DFT results

La6AsP3Se2 (space group C2/m, No. 12); r2SCAN+rVV10; states at the Fermi level: 0.32 per eV per atom
C2H3K2O5P (space group P21/c, No. 14); r2SCAN+rVV10; bulk modulus: 27 GPa
Rb2In2As2O (space group C2/m); r2SCAN+rVV10; hole mass (along b): 0.39 m_e; hole mass (along c): 2.3 m_e; hole mass (normal to the bc plane): 4.7 m_e
PbSr2F6 (space group Immm, No. 71); HSE06; theoretical band gap: 6.35 eV
SrGeS3 (space group C2/m, No. 12); r2SCAN+rVV10; gap slope with pressure: -34.8 meV/GPa; theoretical gap slope with log volume: 1.37 eV; theoretical least direct gap slope with log volume: 2.54 eV; hydrostatic bulk modulus: 39.3 GPa
BaAg2InSn (space group Imm2); r2SCAN; theoretical band gap with spin-orbit coupling: 0.00 eV
C12H15N2O4Re (space group P-1, No. 2); r2SCAN+rVV10; energy above hull: 152 meV/atom; cohesive energy: 4.93 eV/atom; density: 2.24 g/cm³; formation energy with spin-orbit coupling: -0.326 eV/atom
PdCu5S4 (space group Pmmn, No. 59); r2SCAN; volume: 15.8 Å³ per atom